{"compound": "Cr2SnSeO8", "space_group": "Cmmm, No. 65", "system": "temperature: 300", "method": "HSE06", "remark": "without scattering by spins", "BTE-calculated κ_latt in the direction of easiest heat flow at 300 K (DFT-HSE06) [W/(m K)]": 41.38, "directionally averaged lattice thermal conductivity κL of the isotopically pure crystal at 300 K from the HSE06 phonon BTE [W/(m K)]": 32.28, "lattice thermal conductivity κa at 300 K (Boltzmann transport, HSE06 hybrid functional) [W/(m K)]": 32.20, "phononic thermal conductivity κph parallel to the crystallographic b axis at 300 K from the BTE at the HSE06 level [W/(m K)]": 20.06, "c-axis lattice thermal conductivity at 300 K from the Boltzmann transport equation with HSE06 [W/(m K)]": 41.38}
{"compound": "wadeite-type Rb2TiSi3O9", "system": "temperature: 300", "method": "HSE06", "BTE-calculated κ_latt in the direction of easiest heat flow at 300 K (DFT-HSE06) [W/(m K)]": 3.23, "directionally averaged lattice thermal conductivity κL of the isotopically pure crystal at 300 K from the HSE06 phonon BTE [W/(m K)]": 2.59, "four-phonon scattering fraction for heat-carrying phonons at 300 K (BTE, HSE06) [%]": 13.1, "phonon MFP at 50% of cumulative κL at 300 K from the HSE06 Boltzmann transport equation [nm]": 4.1, "lattice thermal conductivity κa at 300 K (Boltzmann transport, HSE06 hybrid functional) [W/(m K)]": 2.24, "phononic thermal conductivity κph parallel to the crystallographic b axis at 300 K from the BTE at the HSE06 level [W/(m K)]": 2.24}